Calculated properties

With PBEsol, we obtain for orthorhombic ruthenium cobalt iridium silicide (RuCoIrSi6) (space group Imm2) an E_form of -0.5 eV/atom.
Calculations on hexagonal ordered W0.5Mo0.5Te2 (space group P-6m2) with optB88-vdW yield an E_form of -0.1 eV/atom.
Calculations on cubic magnesium iridium oxide (MgIr2O4) (space group Fd-3m) with LDA (remark: doubtful: it includes the strain energy of another functional's geometry) yield an E_form of -1.3 eV/atom.
With PBE, we obtain for TiNiZn2 (space group Fm-3m) an E_form of -0.2 eV/atom.
With r2SCAN, we obtain for rhombohedral As2 Ge1 S2 Te2 (space group R3m) (remark: doubtful: it includes the strain energy of another functional's geometry) an E_form of 0.1 eV/atom.
Calculations on W4Ta3 (space group I4mm) with PBEsol yield an E_form of 0.3 eV/atom.
With PBE+D3(BJ), we obtain for orthorhombic ordered Zr0.75Hf0.25Se2 (space group Pmm2) an E_form of -1.2 eV/atom.
With revTPSS, we obtain for trigonal lithium strontium magnesium oxide (Li2Sr2Mg2O5) (space group P-3m1) (remark: doubtful: it includes the strain energy of another functional's geometry) an E_form of -2.4 eV/atom.
Calculations on CsGeClI2 (space group Pmm2) with PBEsol yield an E_form of -1.2 eV/atom.
With PBE, we obtain for orthorhombic molybdenum tin oxide (MoSnO4) (space group Cmmm) an E_form of -1.7 eV/atom.
With optB88-vdW, we obtain for rhombohedral Mg-Y-Sc-Fe compound MgY4ScFe2 (space group R-3m) (remark: doubtful: it includes the strain energy of another functional's geometry) an E_form of 0.2 eV/atom.
With PBEsol, we obtain for tetragonal strontium magnesium iron oxide (Sr3MgFe2O6) (space group P4/mmm) an E_form of -2.2 eV/atom.
Calculations on tetragonal tantalum vanadium selenide (TaVSe5) (space group I4mm) with PBE yield an E_form of -0.2 eV/atom.
With MACE-MPA-0 (machine-learned potential), we obtain for monoclinic indium gallium aluminum oxide (InGaAl2O6) (space group Cm) an E_form of -2.5 eV/atom.
With r²SCAN+rVV10, we obtain for trigonal ordered AlSb0.5As0.5 (space group P3m1) an E_form of -0.4 eV/atom.
Calculations on tetragonal lithium nitride hydride (Li4NH) (space group I4_1/a) with PBE yield an E_form of -0.4 eV/atom.